Calculated properties

freestanding Hf0.5Zr0.5O2 membrane with (110) faces and 8 cation layers, derived from the monoclinic P21/c polymorph, Hf/Zr alternating plane by plane, after adsorption of 1 NH3 per side per 38 Å² cell
functional: r²SCAN+rVV10
remark: not checked against measurements; the lowest empty level may be a vacuum state; sensitive to the arrangement of H; the k-mesh can miss a band edge
electron affinity (EA) at the higher-vacuum-level face: 0.74 eV
electron affinity (EA) on the lower-vacuum-level side: 0.57 eV
computed electronic band gap (counting any surface states): 4.08 eV